Simulation summary

GaBP₂ (space group P3m1) / GGA-PBEsol / minimum optical phonon frequency ω_min at the Γ point (imaginary modes negative): 115.5 cm-1
HgInGaSe4 (space group Aem2) / PET-OMat-S (machine-learned potential) / minimum optical phonon frequency ω_min at the Γ point (imaginary modes negative): 21.08 cm-1
Ga₂AlPAs₂ (space group P3m1) / MACE-MPA-0 (machine-learned potential) / minimum optical phonon frequency ω_min at the Γ point (imaginary modes negative): 57.83 cm-1
hexagonal-diamond Ge (space group P6₃/mmc), +1% uniaxial deformation along [112̄0], cell otherwise fixed / Tersoff (force field) / minimum optical phonon frequency ω_min at the Γ point (imaginary modes negative): 109.7 cm-1
CdI2-type SnSe₂, uniaxial [11̄00] strain of +1.5% / MACE-MPA-0+D3(BJ) (machine-learned potential) / minimum optical phonon frequency ω_min at the Γ point (imaginary modes negative): 115.9 cm-1
Sc3Ga2N5 (space group I4/mmm), on the lattice of Sc3In2N5 / PET-OMAD-S (machine-learned potential) / minimum optical phonon frequency ω_min at the Γ point (imaginary modes negative): -118.9 cm-1
CdZnSnGeO₆ (space group R3) / GGA-PBEsol / minimum optical phonon frequency ω_min at the Γ point (imaginary modes negative): 109.8 cm-1
Ca3ZnO4 (space group P4/mmm) / GGA-PBEsol / minimum optical phonon frequency ω_min at the Γ point (imaginary modes negative): -162.6 cm-1
Hg₄SSe₂Te (space group Amm2) / Stillinger-Weber (force field) / minimum optical phonon frequency ω_min at the Γ point (imaginary modes negative): 43.03 cm-1
hexagonal close-packed Zr, (101̄0) biaxial strain, ε = +1% / GGA-PBE / minimum optical phonon frequency ω_min at the Γ point (imaginary modes negative): 74.40 cm-1
Li₂Ag₃ (space group I4/mmm) / GGA-PBEsol / minimum optical phonon frequency ω_min at the Γ point (imaginary modes negative): 78.73 cm-1
CaCl₂ (space group Fm3̄m), shear strain of +1.12% between the [110] and [001] directions / GGA-PBEsol / minimum optical phonon frequency ω_min at the Γ point (imaginary modes negative): 155.1 cm-1 / relative permittivity εr (electronic contribution, averaged over directions): 3.223
NiCu₂Al (space group F4̄3m), at 6 GPa / PET-MAD-S 1.6 (machine-learned potential) / minimum optical phonon frequency ω_min at the Γ point (imaginary modes negative): 192.6 cm-1
InS, ultrathin sheet, uniaxially strained in-plane by +0.75%, normal to a shortest lattice vector / GGA-PBE / minimum optical phonon frequency ω_min at the Γ point (imaginary modes negative): 43.25 cm-1
β-Li₃PO₄, (100) biaxial strain, ε = -0.75% / GGA-PBE / minimum optical phonon frequency ω_min at the Γ point (imaginary modes negative): 160.6 cm-1 / relative permittivity εr (electronic contribution, averaged over directions): 2.534 / n_avg (long-wavelength limit, mean over directions): 1.592; vs measured: unstrained Li3PO4 (lithiophosphate, Pmn21): refractive index 1.55 (at 589 nm, least principal value)
MgIr4O8 (space group R3m) / MACE-MPA-0 (machine-learned potential) / minimum optical phonon frequency ω_min at the Γ point (imaginary modes negative): 18.56 cm-1